DFT results

Crystal & Space group & System & Method & Remark & Result \\
\hline
Al$_4$Pt$_2$CoTa & P4/mmm & - & LDA & - & net magnetic moment 0.05 μB per atom \\
RhNaAs & P2$_1$3 & - & SevenNet-0 (machine-learned potential) & - & formation energy -0.33 eV per atom \\
MoW$_2$Te$_6$ & P$\bar{6}$m2 & - & optPBE-vdW & - & volume 27.7 Å³ per atom \\
YSi$_3$ & I4/mmm & - & HSE & - & volume 17.5 Å³ per atom \\
Pb4CdTe5 & C2/m & at 6 GPa & r²SCANh & - & calculated band gap 0.58 eV \\
WMnSr$_2$O$_6$ & P2$_1$/c & +2.4% biaxial strain in the (100) plane, other dimensions held & PBEsol+DMFT & not the ground state & largest lasting moment of a d shell in the paramagnet 4.826 μB; largest instantaneous moment of a d shell 4.844 μB \\
Zn$_2$CdMgSe$_4$ & I$\bar{4}$2m & - & BEEF-vdW & - & calculated band gap 1.27 eV \\
Ga$_2$Al$_2$BaO$_7$ & P6$_3$/m & at 3 GPa & r²SCAN+rVV10+SOC & - & volume 11.9 Å³ per atom \\